We ran transition-state theory on r²SCAN+rVV10 on the reaction C-H* + RuO4 → C-(RuO4·H)* at a full inhibitor layer of bis(dimethylamino)dimethylsilane (bound by SiMe2(NMe2)2 + H* → SiC4H12N* + C2H7N; 0.7 per nm²) on methylated amorphous SiO2 (a model of SiOCH), with 2.8 Si-CH3 and 1.4 OH per nm² (1.45 nm² cell, gas at 10 Pa) (remark: not checked against measurements; one patch of a glass that a learned potential made; the slab may have a lower form; with estimated vibrations) and found that its log10 of the prefactor of the reaction from the adsorbed state in s⁻¹ (250 °C) is 11.4 and its log10 of the rate constant of the reaction from the adsorbed state in s⁻¹ (250 °C) is -0.9. When wurtzite Al₀.₆₇Sc₀.₃₃N with 2.08% In on the cation sublattice (stress-free, single Al₃₁Sc₁₆InN₄₈ special quasirandom structure, lowest-barrier path found without constraints for polarization reversal in 48 formula units) is calculated with HSE06 on r²SCAN+rVV10 geometries (remark: not checked against measurements), the switching barrier is 66.3 meV per formula unit. We ran ωB97M-V/SMD//B3LYP-D4 on the aqueous cleavage of the Hf-O bond of Hf(OH)3-OHf(OH)3 (a cluster model of HfO2) by H2O2 (keeping its O-O bond) (3 further explicit waters, etchant at 1 mol/L, a path on which the metal first binds the new group) (remark: this method missed its lab check; the metal has fewer neighbors than in many solids, so may react far more easily than its film; the metal may hold too few waters; ωB97M-V's barriers on metals are below measured ones; forms with a further bridge, which can be much lower, were left out) and found that its gas-phase electronic part of the Gibbs energy barrier at 25 °C is 77.9 kJ/mol, its continuum solvation part of the Gibbs energy barrier at 25 °C is -15.7 kJ/mol, its zero-point part of the Gibbs energy barrier at 25 °C is -10.2 kJ/mol, its thermal enthalpy part of the Gibbs energy barrier at 25 °C is -3.3 kJ/mol and its entropic (-TΔS) part of the Gibbs energy barrier at 25 °C is 5.9 kJ/mol. We ran r²SCAN with HSE06 band edges on a Ce-for-Ti substitution in anatase TiO₂ (μ_i = μ_i(pure element) for every species) (remark: not checked against measurements) and found that its formation energy with Fermi level in mid gap is 0.81 eV and its most stable charge with Fermi level in mid gap is 0.00 e. We ran DFT (r2SCAN) on substitutional Pt on the Ta site in amorphous Ta₂N (mean of the per-site values) (remark: a learned potential made the glass) and found that its Bader charge of Pt is -0.95 e, its Bader volume of Pt is 20.4 Å³, its magnetic moment of Pt is 0.0 μB and its distance from Pt to its nearest atom is 2.26 Å. We ran r²SCAN+rVV10 on an antiparallel bilayer of PtSe2 with its upper layer shifted 1/6 of the cell's long diagonal from AbC CbA stacking (under a vertical pressure of 1 GPa, sites lettered from the bottom, anions in capitals, AbC AcB is at 1/3) (remark: not checked against measurements) and found that its energy (enthalpy) relative to AbC AcB stacking is 111.29 meV per unit cell, its interlayer spacing between the facing atomic planes is 3.317 Å and its electrostatic potential step (vacuum above minus below) is 16.0 mV. When interstitial C in HfO₂ [Pca2₁, orthorhombic] (μ_i = μ_i(pure element) for every species) is calculated with hybrid DFT (HSE06) (remark: a lower state may be missing; not checked against measurements), the formation energy with Fermi level at valence band top (charge -1) is 10.01 eV and the formation energy with Fermi level at valence band top (charge -2) is 13.86 eV. We ran ωB97M-V/SMD//B3LYP-D4 with no outer waters on [Fe(H₂O)₆]³⁺ + C₃H₁₀N₂ ⇌ [Fe(C₃H₁₁N₂)(OH)(H₂O)₄]³⁺ + H₂O in water (ligand, in any protonation state: 1,3-diaminopropane) (remark: this method missed its lab check; the method's mean absolute error on like measurements is 8.1 log units) and found that its log10 of the binding constant at 25 °C is 19.4 and its standard Gibbs energy of reaction at 25 °C is -110.5 kJ/mol.